Simulation summary

PBEsol predicts that Cu3AlIn2O6 (#12) has a mean Al–neighbor distance (6 nearest neighbors) of 1.935 Å and a mean In–neighbor distance (6 nearest neighbors) of 2.180 Å.